[MACE-MPA-0+D3(BJ) (machine-learned potential)] monoclinic InPTe [C2/m]: bulk modulus = 21 GPa
[DFT (PBEsol)] LaIr2AsSi [I4mm]: bulk modulus = 160 GPa
[SOGGA] cubic NbCu₂Al [Fm3̄m]: bulk modulus = 170 GPa
[PET-OMat-S (machine-learned potential)] tetragonal CoGe₂ [I4/mcm]: bulk modulus = 126 GPa